Calculated properties

When the reaction Ru(C2H5)Cp(CO)2* → RuCp(CO)2* + C2H5* on Ru(0001) precovered with 10.1 H per nm² (1.59 nm² cell) is calculated with rev-vdW-DF2 (remark: the search may have missed a lower arrangement of the layer), the Ru-C distance in the transition state (breaking bond) is 2.61 Å, the magnitude of the transition state's imaginary frequency (rigid slab) is 322 cm-1, the net Bader charge on the adsorbate in the transition state is -0.73 e and the zero-point correction to the forward barrier is -0.10 eV.